Al2GaAs3 [Imm2], (010) surface, 18.3 Å film / HSE06@PBE / ionization energy: 5.5 eV
Mg$_2$ZnO$_3$ [Immm] / PW91 / E$_f$: -2.4 eV per atom
rock-salt BaO [Fm-3m] / rigid-ion Morse (force field) / cell volume per atom: 21 Å3/atom
ZrTiO$_4$ [I-4m2] / DFT (PBE) / E$_{mix}$ (ref. TiO$_2$ and ZrO$_2$, both I41/amd): 28.38 meV/atom
MgZn$_4$S$_4$Se [R3m] / PET-MAD-S 1.6 (machine-learned potential) / G$_{Hill}$: 29.98 GPa / Young's modulus (Voigt–Reuss–Hill average): 78.43 GPa / single-crystal elastic constant C11: 116.2 GPa / single-crystal elastic constant C12: 47.43 GPa / single-crystal elastic constant C13: 39.94 GPa / single-crystal elastic constant C33: 126.6 GPa
In$_2$PSb [P-4m2], In$_{\mathrm{P}}^{0}$, 32-atom cell, chemical potentials of the pure elements / MACE-MPA-0 (machine-learned potential) / formation enthalpy: 1.3 eV
AlInGaB3N3P3 [P3] / BLYP (remark: doubtful: it includes the strain energy of another functional's geometry) / E$_{mix}$ (ref. Al$_2$GaB$_3$N$_3$P$_3$ and In$_2$GaB$_3$N$_3$P$_3$, both P31m): -6.342 meV/atom
AlB2-type ThAl$_2$ / DFT (r2SCAN) / lattice constant a: 4.403 Å / c: 4.190 Å / crystallographic density D$_x$: 6.751 g/cc / mean nearest-neighbour (NN) spacing: 2.793 Å / shortest nearest-neighbor distance: 2.542 Å; vs experiment: a = 4.393, c = 4.164 Å (AlB2 type, X-ray powder diffraction), density 6.822 g/cm³ (X-ray density)
NiFe [R-3m], Pd$_{\mathrm{Ni}}$, 1 of 16 replaced / DFT (PBEsol) / lattice constant a: 2.485 Å / c: 12.28 Å / average distance from the dopant site to its 12 nearest neighbors: 2.537 Å / lattice volume change on a per-atom basis: 1.628 %
NiSi, slab cut parallel to the (001) plane, approx. thickness 11 Å, Pt instead of the outermost Ni / revPBE / workfunction: 4.5 eV
RbKSe3 [Cm] / PET-OMat-S+D3(BJ) (machine-learned potential) / cell volume per atom: 31 Å3/atom
Si$_4$Ge$_3$Sn [P3m1], V$_{\mathrm{Ge}}^{0}$ (site 2 of 3), 32-atom cell, chemical potentials of the pure elements / vdW-DF-cx (remark: doubtful: it includes the strain energy of another functional's geometry) / formation enthalpy: 2.3 eV
Zr2CSn MAX phase [P63/mmc], Cl substituting for C, 1 in 8 / DFT (r2SCAN) / N(E) within ~0.4 eV of E$_F$: 0.354 states/eV per atom
Cr3Si [Pm-3n], Ti substituting for Cr, 1 in 24 / LAK (remark: doubtful: it includes the strain energy of another functional's geometry) / ΔE$_{sub}$: -0.6 eV
GdInO3 [C2/m] / DFT (PBEsol) / total magnetic moment per atom: 1.4 μB/atom
TiMoS$_2$Se$_2$ [P-6m2], Se$_{\mathrm{S}}^{0}$, 24-atom host supercell / PBE+D3(BJ) / average outward relaxation of the first-neighbor shell around the defect: 0.045 Å / greatest distance moved by any host atom: 0.051 Å
Mg$_2$ZnCd$_3$O$_6$ [Cm] / DFT (PBEsol) / cell volume per atom: 14 Å3/atom
YSc$_4$N$_5$ [C2/m] / DFT (PBE) (remark: without LO-TO splitting) / highest Γ-point phonon frequency: 600 cm⁻¹
Sn$_2$PbGeSe$_4$, nanosheet / DFT-LDA (remark: doubtful) / theoretical band gap: 0.7 eV
NiAg(11-20) [P-6m2], film 6.7 angstroms in thickness / DFT (PBEsol) / degree of spin polarisation around E$_F$: -65.66 %
LuAl$_3$(10-10) [P6$_3$/mmc], film 10.5 angstroms in thickness / DFT (PBEsol) / mean nearest-neighbour (NN) spacing: 2.817 Å / film thickness (nucleus to nucleus): 8.543 Å / shortest nearest-neighbor distance: 2.756 Å
YSc$_2$AlN$_4$ [Cm] / DFT (PBEsol) (remark: doubtful: the gap is so narrow that the bands may be inverted) / CBM effective mass: 0.25 m_e
ScAlN2 [P-3m1], Ti substituting for Sc (site 1 of 2), 1 in 12 / r2SCAN+rVV10 / ΔE$_{sub}$: 0.2 eV
Ga2TeSe [P3m1], sheet, 1 layer / PBE+D3(BJ) (remark: doubtful) / electron affinity (EA): 4.2 eV
anti-CdI2-type Ta$_2$C(10-10), film 8.0 angstroms in thickness / DFT (PBE) / N(E) within ~0.2 eV of E$_F$: 0.829 states/eV per atom
Hf$_2$Ni$_2$Sn [P4/mbm] / DFT (r2SCAN) (remark: doubtful: it includes the strain energy of another functional's geometry) / E$_f$: -0.6 eV per atom
B20 RhSn(001), film 5.1 angstroms in thickness / optB88-vdW / theoretical band gap: 0.0 eV
LaPt$_2$GeSi [P4/nmm] / MACE-MPA-0 (machine-learned potential) / cell volume per atom: 19 Å3/atom
Ge$_7$Si [R3m], H$_{\mathrm{i}}^{0}$, 32-atom host supercell, Si-rich regime / DFT-LDA (remark: doubtful: it includes the strain energy of another functional's geometry) / formation enthalpy: 0.8 eV
NaLi$_2$PS$_4$ [I-4], Te$_{\mathrm{S}}$, 1 of 16 replaced / DFT (PBE) / lattice constant a: 5.735 Å / c: 11.06 Å / d$_{avg}$ (doped site to nearest atom): 2.456 Å / lattice volume change on a per-atom basis: 2.449 %
B3 AlAs(110), film 14.1 angstroms in thickness / HSE06@PBE / theoretical minimum direct band gap: 2.086 eV; vs experiment: bulk AlAs (F-43m): smallest direct gap 3.0 eV (298 K)
HfN [P6$_3$/mmc], -3% biaxial strain in the (0001) plane / DFT (r2SCAN) / N(E) within ~0.4 eV of E$_F$: 0.261 states/eV per atom